orthorhombic V5Mn2Zn3 [#51] by r2SCAN -> formation energy -0.11 eV per atom
monoclinic BiCr2I3 [#12] by r²SCAN+rVV10 -> formation energy -0.33 eV per atom
orthorhombic NaCaCuCl4 [#62] by r2SCAN -> formation energy -1.93 eV per atom
tetragonal CaCu5O6 [#131] by r²SCAN+U -> formation energy -1.12 eV per atom
monoclinic Ag2Zn2O5 [#14] by r2SCAN -> formation energy -0.74 eV per atom
hexagonal AcCrGe3 [#194] by r2SCAN -> formation energy -0.43 eV per atom
AgZn5C3 [P1] by r2SCAN -> formation energy 0.01 eV per atom
rhombohedral Hf2Ta4W7 [#166] by BEEF-vdW -> formation energy -0.06 eV per atom